DFT results

Within r2SCAN, Cs2Co2Sn3O10 [C2/m] is found to have a volume of 13 Å³ per atom.
CoNi2B2 [C2/m] was studied in r2SCAN, where its K0 equals 276 GPa.
AgMgScF6 [Imma] was studied in r2SCAN, where its net magnetization equals 0.0 Bohr magnetons per atom.
Within r²SCAN+rVV10, Mn2O(PO4) [C2/c] is found to have a crystal density of 4.05 g/cm³ and an E_coh of 5.38 eV per atom.